DFT results

compound  space group  case  functional  remark  result
(CH<sub>7</sub>N<sub>4</sub>)(N<sub>2</sub>SO<sub>2</sub>F<sub>5</sub>)  P-1, No. 2  -  r²SCAN+rVV10  -  K<sub>0</sub> 18 GPa
La<sub>3</sub>Mn<sub>2</sub>Sb<sub>3</sub>O<sub>14</sub>(11-20) slab  R-3m, No. 166  -  DFT (r2SCAN)  may be polar  surface formation energy 1.06 J/m2
alpha-trimanganese tetroxide  -  u: 3.5, double counting: following, bands: pbesol, kelvin: 600  PBEsol+DMFT at 600 K with U = 3.5 eV, paramagnetic  -  energy gap from paramagnetic DMFT 1.59 eV; largest dynamically screened local magnetic moment along a single axis in the paramagnetic phase (DMFT) 4.73 μB; largest instantaneous local magnetic moment along one axis from DMFT 4.75 μB
LaOsSi<sub>2</sub>  P2<sub>1</sub>/m, No. 11  -  r²SCAN, at 300 K with vibrations  -  phonon-corrected volume V at 300 K from the r2SCAN meta-GGA 19.47 Å^3/atom
NbW4  R-3m  -  r²SCAN+rVV10  -  K<sub>0</sub> 295 GPa
Hf3WN4  Pm-3m  -  DFT (r2SCAN)  the magnetic order is undecided  magnetic moment 0.04 μ_B/atom
Mg<sub>3</sub>(BO<sub>3</sub>)(OH)<sub>2</sub>F  Pm, No. 6  -  r²SCAN+rVV10  -  E<sub>f</sub> -2.63 eV atom⁻¹
LiYO<sub>2</sub>  P4/nmm, No. 129  -  hybrid DFT (HSE06)  -  calculated smallest direct gap 2.90 eV
BaSrMgWO<sub>6</sub>  F-43m, No. 216  -  DD-r²SCANH with spin-orbit coupling  -  excess of the smallest direct bandgap over the fundamental bandgap at the DD-r2SCANH level 0.07 eV
MgFeIr  P4mm, No. 99  -  DFT (r2SCAN)  -  magnetic moment 0.00 μ_B/atom
RbCu<sub>2</sub>S<sub>3</sub>(1 3 1) slab  Cmcm, No. 63  -  DFT (r2SCAN)  -  workfunction 4.52 eV
Ge<sub>3</sub>Te<sub>2</sub>S(10-12) slab  P-3m1, No. 164  -  r²SCAN+rVV10  -  surface formation energy 0.29 J/m2